DFT-r2SCAN predicts that Hf3ZrN4Se2 in Cm has a direction-averaged hole mass mh (harmonic mean) of 0.420 m_0, a highest Gamma-point phonon wavenumber of the calculated cell of 686.9 cm-1 and a mixing energy relative to Hf2N2Se and Zr2N2Se in the P-3m1 structure of 0.374 meV per atom.

DFT (LDA) predicts that KIBr2 in R-3m has a direction-averaged hole mass mh (harmonic mean) of 1.528 m_0, an elastic stiffness constant C11 of 9.99 GPa, an elastic stiffness constant C12 of 11.95 GPa, an elastic stiffness constant C13 of 15.21 GPa and an elastic stiffness constant C33 of 33.66 GPa.

DFT (LDA) predicts that HfZrTaNb5S12 in P1 (remark: doubtful) has a direction-averaged hole mass mh (harmonic mean) of 4.972 m_0.

GLLB-SC gives Ba3CaTe4 in Cmmm a direction-averaged hole mass mh (harmonic mean) of 0.437 m_0.

DFT-PBEsol predicts that NaSnAs in P3m1 has a direction-averaged hole mass mh (harmonic mean) of 0.409 m_0, an arithmetic mean of the Voigt and Reuss shear moduli of 16.21 GPa, a Hill-averaged Young's modulus of 41.03 GPa, an elastic stiffness constant C11 of 70.62 GPa and an elastic stiffness constant C12 of 20.00 GPa.

MGGAC gives Ga2Ge2O7 in C2/m a direction-averaged hole mass mh (harmonic mean) of 1.856 m_0.

r2SCAN+D3(BJ) predicts that Sr2Ca2SiGeO8 in C2 (remark: doubtful) has a direction-averaged hole mass mh (harmonic mean) of 1.970 m_0.

AM05 gives MgAlInS4 in P222 a direction-averaged hole mass mh (harmonic mean) of 1.339 m_0.